Simulation summary

| crystal | symmetry | method | reflectance (450 nm) [%] | reflectance (550 nm) [%] | reflectance (633 nm) [%] | reflectance (650 nm) [%] |
|---|---|---|---|---|---|---|
| La₄Ni₁₃C₄ | Cmmm, #65 | r2SCAN meta-GGA | 50 | 48 | 51 | 51 |
| LaYCo4P4 | P4/mmm | r2SCAN meta-GGA | 40 | 43 | 46 | 46 |